{"compound": "amorphous MoO3 with 4.1 OH per nm² (a model of molybdenum's native oxide)", "system": "HfCl4 adsorbed on a full inhibitor layer of ethanol (bound by EtOH + OH* → C2H5O* + H2O; 3.4 per nm²), 1.46 nm² cell", "method": "r²SCAN+rVV10", "remark": "one patch of a glass that a learned potential made", "shortest distance from the molecule's Cl to the surface's Mo [Å]": 2.53, "shortest distance from the molecule's Hf to the surface's O [Å]": 2.06, "height of the precursor's Hf above the undisturbed layer's top heavy atom [Å]": -0.9, "net Bader charge of the adsorbed molecule [e]": 0.01}